First-principles data

- tetragonal BiHLaLi (No. 129): r2SCAN+SOC SOC-induced valence-band spin splitting 0.00 meV, valence-band spin-splitting constant 0.00 eV Å, CB spin splitting 0.00 meV, conduction band spin splitting parameter αc 0.00 eV Å
- triclinic C18H15NO3 (No. 2): r2SCAN+SOC SOC-induced valence-band spin splitting 0.00 meV, valence-band spin-splitting constant 0.00 eV Å, CB spin splitting 0.00 meV, conduction band spin splitting parameter αc 0.00 eV Å
- RbNa2InBr4 (P2/m): r2SCAN+SOC SOC-induced valence-band spin splitting 0.00 meV, valence-band spin-splitting constant 0.00 eV Å, CB spin splitting 0.00 meV, conduction band spin splitting parameter αc 0.00 eV Å
- orthorhombic dicalcium silicide (No. 62): r2SCAN+SOC SOC-induced valence-band spin splitting 0.00 meV, valence-band spin-splitting constant 0.00 eV Å, CB spin splitting 0.00 meV, conduction band spin splitting parameter αc 0.00 eV Å
- trigonal AgAlF6Mg (No. 163): r2SCAN+SOC SOC-induced valence-band spin splitting 0.00 meV, valence-band spin-splitting constant 0.00 eV Å, CB spin splitting 0.00 meV, conduction band spin splitting parameter αc 0.00 eV Å
- Pd(IO3)2 (Pbca): r2SCAN+SOC SOC-induced valence-band spin splitting 0.00 meV, valence-band spin-splitting constant 0.00 eV Å, CB spin splitting 0.00 meV, conduction band spin splitting parameter αc 0.00 eV Å
- monoclinic ClI2OTa (No. 12): r2SCAN+SOC SOC-induced valence-band spin splitting 0.00 meV, valence-band spin-splitting constant 0.00 eV Å, CB spin splitting 0.00 meV, conduction band spin splitting parameter αc 0.00 eV Å
- orthorhombic CsCuHfS3 (No. 63): r2SCAN+SOC SOC-induced valence-band spin splitting 0.00 meV, valence-band spin-splitting constant 0.00 eV Å, CB spin splitting 0.00 meV, conduction band spin splitting parameter αc 0.00 eV Å
- BaLaSb2Te6 (P21/c): r2SCAN+SOC SOC-induced valence-band spin splitting 0.00 meV, valence-band spin-splitting constant 0.00 eV Å, CB spin splitting 0.00 meV, conduction band spin splitting parameter αc 0.00 eV Å
- triclinic AlCa4FO19Si4Ti3 (No. 2): r2SCAN+SOC SOC-induced valence-band spin splitting 0.00 meV, valence-band spin-splitting constant 0.00 eV Å, CB spin splitting 0.00 meV, conduction band spin splitting parameter αc 0.00 eV Å
- monoclinic C6H13Cl2NO5 (No. 4): r2SCAN+SOC SOC-induced valence-band spin splitting 3 meV, CB spin splitting 0.00 meV
- orthorhombic CsF3Li2 (No. 63): r2SCAN+SOC SOC-induced valence-band spin splitting 0.00 meV, valence-band spin-splitting constant 0.00 eV Å, CB spin splitting 0.00 meV, conduction band spin splitting parameter αc 0.00 eV Å
- orthorhombic Ba3SeTe2 (No. 71): r2SCAN+SOC SOC-induced valence-band spin splitting 0.00 meV, valence-band spin-splitting constant 0.00 eV Å, CB spin splitting 0.00 meV, conduction band spin splitting parameter αc 0.00 eV Å
- trigonal Br5Li4Tl (No. 156): r2SCAN+SOC SOC-induced valence-band spin splitting 120 meV, CB spin splitting 28 meV, conduction band spin splitting parameter αc 0.34 eV Å
- monoclinic ILiO6Sr2 (No. 12): r2SCAN+SOC SOC-induced valence-band spin splitting 0.00 meV, valence-band spin-splitting constant 0.00 eV Å, CB spin splitting 0.00 meV, conduction band spin splitting parameter αc 0.00 eV Å
- hexagonal calcium oxide (No. 194): r2SCAN+SOC SOC-induced valence-band spin splitting 0.00 meV, valence-band spin-splitting constant 0.00 eV Å, CB spin splitting 0.00 meV, conduction band spin splitting parameter αc 0.00 eV Å
- rhombohedral BiO6Ra2Ta (No. 148): r2SCAN+SOC SOC-induced valence-band spin splitting 0.00 meV, valence-band spin-splitting constant 0.00 eV Å, CB spin splitting 0.00 meV, conduction band spin splitting parameter αc 0.00 eV Å
- rhombohedral B4O12Sc3Tl (No. 155): r2SCAN+SOC SOC-induced valence-band spin splitting 10 meV, valence-band spin-splitting constant 0.05 eV Å, CB spin splitting 0.00 meV
- tetragonal BaPt2S3 (No. 92): r2SCAN+SOC SOC-induced valence-band spin splitting 0.00 meV, valence-band spin-splitting constant 0.06 eV Å, CB spin splitting 10 meV
- SrLaCoO4 (Cmcm): r2SCAN+SOC SOC-induced valence-band spin splitting 0.00 meV, valence-band spin-splitting constant 0.00 eV Å, CB spin splitting 0.00 meV, conduction band spin splitting parameter αc 0.00 eV Å
- trigonal Br6CaKY (No. 163): r2SCAN+SOC SOC-induced valence-band spin splitting 0.00 meV, valence-band spin-splitting constant 0.00 eV Å, CB spin splitting 0.00 meV, conduction band spin splitting parameter αc 0.00 eV Å
- tetragonal AuBiOTe (No. 129): r2SCAN+SOC SOC-induced valence-band spin splitting 0.00 meV, valence-band spin-splitting constant 0.00 eV Å, CB spin splitting 0.00 meV, conduction band spin splitting parameter αc 0.00 eV Å
- CaSn(PO4)2 (C2/c): r2SCAN+SOC SOC-induced valence-band spin splitting 0.00 meV, valence-band spin-splitting constant 0.00 eV Å, CB spin splitting 0.00 meV, conduction band spin splitting parameter αc 0.00 eV Å
- Ac(HF)(BF4)2F (P21/m): r2SCAN+SOC SOC-induced valence-band spin splitting 0.00 meV, valence-band spin-splitting constant 0.00 eV Å, CB spin splitting 0.00 meV, conduction band spin splitting parameter αc 0.00 eV Å
- tetragonal Hg2Se4Si (No. 82): r2SCAN+SOC SOC-induced valence-band spin splitting 100 meV, CB spin splitting 0.00 meV, conduction band spin splitting parameter αc 0.11 eV Å
- monoclinic S6Sc2SnTl2 (No. 12): r2SCAN+SOC SOC-induced valence-band spin splitting 0.00 meV, valence-band spin-splitting constant 0.00 eV Å, CB spin splitting 0.00 meV, conduction band spin splitting parameter αc 0.00 eV Å
- tetragonal O5PbRa4 (No. 79): r2SCAN+SOC SOC-induced valence-band spin splitting 1 meV, CB spin splitting 3 meV, conduction band spin splitting parameter αc 0.08 eV Å
- orthorhombic KNaS (No. 62): r2SCAN+SOC SOC-induced valence-band spin splitting 0.00 meV, valence-band spin-splitting constant 0.00 eV Å, CB spin splitting 0.00 meV, conduction band spin splitting parameter αc 0.00 eV Å
- triclinic C15H14Br2N2O3 (No. 2): r2SCAN+SOC SOC-induced valence-band spin splitting 0.00 meV, valence-band spin-splitting constant 0.00 eV Å, CB spin splitting 0.00 meV, conduction band spin splitting parameter αc 0.00 eV Å
- AgBO2 (C2/c): r2SCAN+SOC SOC-induced valence-band spin splitting 0.00 meV, valence-band spin-splitting constant 0.00 eV Å, CB spin splitting 0.00 meV, conduction band spin splitting parameter αc 0.00 eV Å
- hexagonal FLaO3Si (No. 190): r2SCAN+SOC SOC-induced valence-band spin splitting 0.00 meV, CB spin splitting 0.00 meV
- NaInTeS (Cc): r2SCAN+SOC SOC-induced valence-band spin splitting 15 meV, valence-band spin-splitting constant 0.38 eV Å, CB spin splitting 8 meV, conduction band spin splitting parameter αc 0.36 eV Å